1. amorphous InGaZnO4 generated with a cooling rate of 3 K/ps, In atom (bonded to 5 O; 3.43 Å from the defect) at interstitial H (charge +1; as a hydroxyl; nearest metals Ga at 2.5 Å, Ga at 2.5 Å, In at 2.7 Å, In at 2.7 Å and In at 3.0 Å): HSE06 on r2SCAN geometries (remark: such values missed their lab check, which had only other elements; a learned potential made the glass) ¹¹⁵In NQCC (C_Q) 327 MHz